Simulation summary

| compound | case | theory | remark | reaction energy (relative to the gas-phase molecule and pristine glass, by-product in the gas phase, negative if exothermic) [eV] |
|---|---|---|---|---|
| hydrogenated amorphous silicon carbonitride (SiCN:H) with 39% H (modelled as Si36N22C28H54) | reaction Si-H + NH3 → Si-NH2 + H2 of one molecule with one Si-H bond, at one 1.47 Å bond picked as typical, with the attacked Si bonded to 1 H and 3 N, and the leaving H to 1 Si | rev-vdW-DF2 on r²SCAN+rVV10 geometries | the same calculation in r2SCAN+rVV10 missed its lab check on reaction energies; the glass is a bond-switching model | -0.32 |